Computed values

DD-r2SCANH+SOC predicts that HPbSeCl (#12) (+3% biaxial strain in the (001) plane, other dimensions held) has a calculated Eg (direct) of 2.900 eV.
LDA predicts that Bi2STeBr2 (#156) has an incompressibility of 28 GPa.
SOGGA gives NbMoAl6 (P4/mmm) a calculated bandgap energy of 0.0 eV.
HISS gives HfVAl2 (#139) a mean atomic volume of 16 Å^3/atom.
AM05 predicts that HfNi2Si2 (#139) has a mean density of states in a window of roughly ±0.2 eV centred on EF of 0.522 states/eV per atom.
LAK gives MgTiCuIn (#99) a mean atomic volume of 18 Å^3/atom.
MACE-MPA-0 (machine-learned potential) gives LaNi4Zn (#65) (on the lattice of LaPd4Zn) a lowest optical phonon frequency at Γ (imaginary shown as negative) of -43.23 cm⁻¹.
mTASK gives Ag3TaTe4 (#215) a CBM effective mass of 1.20 m_0.
PBEsol gives ZnPbSn2S2Se2 (P2/m) a ΘD (elastic) of 223.5 K.
mBEEF predicts that Mg2Pb5Se2Te5 (#160) (remark: doubtful: the gap is so narrow that the bands may be inverted) has a hole eff. mass (directional harmonic avg.) of 0.978 m_0.
r2SCAN+D3(BJ) predicts that Na5F4Br (#87) has a mean atomic volume of 15 Å^3/atom.
HSEsol predicts that Ta3V2 (I4/mmm) has a calculated bandgap energy of 0.0 eV.
HSE06 gives Ti2MoCu6 (#191) a mean density of states in a window of roughly ±0.2 eV centred on EF of 0.298 states/eV per atom.
r2SCAN predicts that InAl3Sb4 (R3m) (remark: doubtful) has a κL,c(300 K) of 11.73 W m⁻¹ K⁻¹.
PBEsol predicts that Sr2H2O2ClBr (#156) has a lowest optical phonon frequency at Γ (imaginary shown as negative) of 38.74 cm⁻¹, a mean high-frequency relative permittivity of 2.994, an isotropically averaged refractive index n(λ → ∞) of 1.730 and an optical anisotropy Δn (ne − no) of -0.019.
HSE06 gives CaRh3GaGe (#187) an incompressibility of 145 GPa.